DFT results

## Zr2Ni2Sb, (100) film, about 10 Å thick (on the ordered crystal's own axes), with Au for the outermost Ni
DFT (r2SCAN) results
vacuum work function: 4.17 eV

## CuC2N3 [Cmcm]
HSE06+D3(BJ) results
theoretical maximum gap around the Fermi energy: 3.481 eV
theoretical HOMO-LUMO energy gap ΔEHL: 3.481 eV

## CsScGeBr6 [P312], (11-20) surface, 14.0 Å film
DFT (r2SCAN) results
EA: 3.55 eV

## trigonal Co2TiP2 [P-3m1]
DFT (r2SCAN) results
enthalpy of formation: -0.83 eV/atom

## monoclinic Sn2Au3Ca2 [C2/m], neutral Ca_Sn center (13-fold site), periodic cell with 42 atoms
DFT (r2SCAN) results
average outward displacement of the defect's nearest neighbors: 0.025 Å
maximum atomic displacement in the host lattice: 0.209 Å

## trigonal Hf2S [P-3m1], (11-20) face, d_slab = 8.5 Å
hybrid DFT (HSE06) results
vacuum work function: 3.19 eV

## Tl3Sr, slab model of the (111) surface, ~8 Å thick, outermost Sr replaced by La
OFR2 results
remark: doubtful: the k-mesh, or the interpolation on it, may be too coarse
DOS within ~0.2 eV of EF: 0.705 states/eV per atom

## monoclinic In2Au3Pd [C2/m]
DFT (r2SCAN) results
DOS within ~0.4 eV of EF: 0.297 states/eV per atom

## orthorhombic Al2Ga2Pt3IrZr4 [Imm2]
PET-OMAD-S (machine-learned potential) results
cell volume per atom: 16.8 Å³ per atom

## rock-salt MgSe
DFT (r2SCAN) results
Poisson's ratio (Hill): 0.215
polycrystalline P-wave velocity: 5.538 km/s
vt (polycrystal): 3.336 km/s
Debye temperature (elastic): 401.4 K

## Pt3Pd [P63/mmc], (0001) surface, 9.3 Å film
DFT (r2SCAN) results
vacuum work function: 5.63 eV

## CsHO [Pnma], (100) surface, 6.6 Å film
HISS+SOC results
theoretical smallest valence-to-conduction band gap at the same k-point: 4.449 eV

## RuSn4 [Ccce], (010) surface, 11.8 Å film
optB86b-vdW results
vacuum work function: 4.14 eV

## monoclinic ordered Cd0.75Zn0.25S [Pm]
hybrid DFT (HSE06) results
cell length a: 7.078 Å
unit-cell edge length b: 4.067 Å
length of lattice vector c: 13.54 Å
angle β between the conventional lattice vectors a and c: 99.75 degrees

## Rb2NiS2, (010) film, about 11 Å thick (on the ordered crystal's own axes)
DFT (PBEsol) results
vacuum work function: 3.43 eV

## La3Te4 [I-43d], neutral Te vacancy, 28-atom cell
hybrid DFT (HSE06) results
DOS within ~0.4 eV of EF: 0.586 states/eV per atom